At the rigid-ion Morse (force field) level, cubic calcium zirconium trioxide (remark: without LO-TO splitting) shows an ω_max(Γ) of 926 cm-1.

According to PBEsol+DMFT, tetragonal ZnPdLa2As2O2 [P-4m2] (uniaxial [100] strain of +1.6%) has a largest persistent d-electron local moment in the paramagnet of 0.058 Bohr magnetons, a largest instantaneous d-electron local moment of 0.769 Bohr magnetons and a mass enhancement m*/m of 1.024.